Computed values

| compound | space group | method | result |
|---|---|---|---|
| Hg₂Zr₂Hf₂C₃ | No. 164 | r²SCAN | volume per atom 16.0 A^3/atom |
| Ga₃Ir₂Rh₂Mn | No. 216 | r²SCAN | crystallographic density Dx 12.91 g/cm3; E_hull (compound itself excluded from the hull) -4 meV atom⁻¹; atomisation energy per atom 5.23 eV per atom; density of states at the Fermi energy 0.16 per eV per atom |